Q: What does MGGAC give for neutral O at an interstitial site (Oᵢ) in C1 Ga6 Ta10 [P3̄1m] (34-atom supercell)?
A: The average DOS within approximately ±0.4 eV of the Fermi level is 0.308 states/eV per atom.

Q: What does DFT-HSE06 give for a S dopant on a N site (S_N) (next to 1 Nb, 1 Ta and 4 Ti) in N4 Nb1 Ta1 Ti2 [I4/mmm] (1 of 20 replaced)?
A: The average DOS within approximately ±0.4 eV of the Fermi level is 0.317 states/eV per atom.